Simulation summary

formula & space group & functional & bulk modulus K [GPa] \\
\hline
Pt1 Zr3 & Pm$\bar{3}$n, cubic & r2SCAN & 137 \\
Co1 Fe2 Sn3 & Cmmm, orthorhombic & r2SCAN & 94 \\